{"compound": "InCdSbTe", "space_group": "R3m, no. 160", "system": "(10-11) surface plane, Te-terminated, with In beneath and, on the other side, Cd-terminated, with Sb beneath", "method": "r²SCAN+rVV10", "mean specific surface energy [J m⁻²]": 0.63, "mean surface stress (f_xx + f_yy)/2 (tension positive) [N/m]": 0.2}